monolayer GeSe/Au (111) was studied in r2SCAN+rVV10 with HSE06 band edges (remark: this method failed a lab check: a barrier's change between two contacts, against spectra), where its electron barrier equals 1.17 eV and its hole barrier equals 0.70 eV.
Within DFT-HSE06, Se_Si substitutional defect at the Si(111)-SiO2 interface, abrupt-interface model (1.95×10¹⁴/cm²) (remark: another sort of site lies lower; energies inside the oxide are probably several eV too high; a lone dopant may differ; an idealized interface; this method failed its lab check) is found to have an energy relative to the main interface site (in place of Si, in the interior of Si) of 0.89 eV, an energy relative to the main interface site (in place of Si, in the second atomic layer of Si) of 0.00 eV, an energy relative to the main interface site (in place of O, in the interface) of -1.62 eV and an energy relative to the main interface site (in place of Si, in the interior of SiO2) of 7.99 eV.
bilayer BiBr3 was studied in r2SCAN+rVV10, where its work of separation equals 0.165 J/m², its shear stiffness equals 8.8 GPa/nm and its gap between the layers' outermost nuclei equals 3.077 Å.
Within r2SCAN+rVV10, K2NiF4-type Ba2ZrS4 (001) grown on trigonal InSiTe3 (0001) is found to have a work of separation of 0.33 J/m², a shortest distance across of 3.52 Å and an interface dipole of -0.43 eV.
Within r2SCAN+rVV10, PtTeSe/MoSeS bilayer is found to have a binding energy of 16.27 meV/Å², a spacing of 3.344 Å and an interface dipole of -0.002 eV.
Within r2SCAN+rVV10, tetragonal CuGaSe2 (110)/tetragonal InGaP2 (112) [zincblende (110)], fit 2 (remark: not checked against measurements) is found to have a valence offset (film less substrate) of 0.43 eV and a conduction offset (film less substrate) of -0.38 eV.
Within r2SCAN+rVV10, Pnma BaCO3(001) on Pn-3m Cu2O(111) is found to have a work of separation of 0.77 J/m², a shortest distance across of 1.88 Å and an interface dipole of -3.04 eV.
Within DFT-HSE06, P-4m2 AlInP2(001) [zincblende (100)] on I-42d ZnSnAs2(100), fit 4 (remark: not checked against measurements) is found to have a valence offset (film less substrate) of -0.81 eV and a conduction offset (film less substrate) of 0.71 eV.
Within r2SCAN+rVV10 with HSE06 band edges, orthorhombic LaYO3 (001)/cubic C (110) is found to have a valence offset (film less substrate) of -2.04 eV and a conduction offset (film less substrate) of -0.99 eV.
Within DFT-r2SCAN, ZrO2 with a Pb3Ba metal gate (remark: a learned potential made the glass) is found to have a work function of the parted electrode of 2.398 eV and a unrelaxed work of separation of 1.510 J/m².
Within r2SCAN with HSE06 band edges, a Mo3Ge/ZnTe (001) Schottky junction (remark: this method failed its lab check) is found to have an electron barrier of 1.08 eV and a hole barrier of 0.88 eV.
CaCu5-type ThIr5 (10-10) grown on tetragonal BaTe3 (100) was studied in r2SCAN+rVV10 (remark: this method failed a lab check: work of separation), where its work of separation equals 2.51 J/m².